{"formula": "YCo2BGe", "case": "(100) film, about 7 Å thick (on the ordered crystal's own axes)", "xc": "HSE", "electron work function [eV]": 3.82}
{"formula": "ordered La2Ni3PtSi0.5Ge3.5", "sg": "I-42m, #121", "xc": "SevenNet-0 (machine-learned potential)", "shear modulus (VRH average) [GPa]": 28.61, "Young's modulus (Voigt–Reuss–Hill average) [GPa]": 79.38, "highest Γ-point phonon frequency of the simulation cell [1/cm]": 292.6, "enthalpy of mixing ΔH_mix from the P-4m2 end members La2Ni3PtGe4 and La2Ni3PtSi4 [meV/atom]": 3.812, "Voigt-Reuss-Hill Poisson ratio ν_VRH": 0.387, "polycrystalline P-wave velocity [km s⁻¹]": 4.258}
{"formula": "YScCu2", "sg": "P4/mmm", "case": "(110) surface, 9.4 Å film", "xc": "r2SCAN+SOC", "remark": "doubtful: it includes the strain energy of another functional's geometry", "E_surf [J m-2]": 1.22}
{"formula": "Na2Cu2ZrS4", "sg": "C2/m", "case": "(001) surface, 6.5 Å film", "xc": "GGA-PBEsol", "ionization potential [eV]": 2.58}